Computed values

| Crystal | Space group | Case | Method | Remark | Result |
|---|---|---|---|---|---|
| barium tin vanadium oxide (BaSnV2O8) | P-3m1 | - | r²SCAN+rVV10 | doubtful | mh* (harmonic average over directions) 2.036 mₑ |
| intermetallic MgFeGa | I4mm | - | SevenNet-0 (machine-learned potential) | not the ground state | volume per atom 14.7 Å³/atom |
| BeZn4Se3Te2 | Imm2 | -0.5% uniaxial strain along [010] | r2SCAN meta-GGA | - | static relative permittivity 9.7 |
| AgAuZnSiTe4 | I-4 | - | OFR2 | - | volume per atom 29.0 Å³/atom |
| KLi2SbS4 | I-42m | - | r²SCAN+D3(BJ) | - | orientationally averaged electronic relative permittivity εr,∞ 4.217; directionally averaged long-wavelength refractive index 2.054; birefringence (ne − no) -0.010 |
| Mg2Zn2SeTe3 | Cm | - | HSE06 hybrid DFT | - | calculated bandgap energy 2.22 eV |
| Al4NP2Sb | P-4m2 | - | DFT-LDA | without LO-TO splitting | maximum zone-center phonon frequency (no LO-TO splitting) 493 cm-1 |
| intermetallic NbRuIrCo | Pmmm | - | HSE06 hybrid DFT | without LO-TO splitting | maximum zone-center phonon frequency (no LO-TO splitting) 228 cm-1 |